First-principles data

We ran HSE06 at r2SCAN's lattice on a nearest-neighbor Cd_Ga–F_N pair in wurtzite GaN (charge +1, Cs symmetry, atom: the defect's F, with 3 Ga and 1 Cd as neighbours) and found that its highest single-atom vibrational wavenumber with all other atoms frozen is 280 cm^-1.